First-principles data

a-InGaZnO₄ (cooling rate 3 K/ps), H atom (of a hydroxyl; nearest O at 0.982 and 1.85 Å; its O has Ga at 1.95 Å (which has 5 O), In at 2.14 Å (6 O)) at interstitial H (charge +1; as a hydroxyl; nearest metals Ga at 2.3 Å, Ga at 2.7 Å, In at 2.8 Å, Zn at 2.9 Å and In at 3.0 Å) / LAK on r²SCAN geometries (remark: such values missed their lab check, which had only other elements; a learned potential made the glass; includes a lasting rearrangement of the glass) / quadrupole coupling C_Q of ²H: 0.243 MHz / field-gradient asymmetry η: 0.04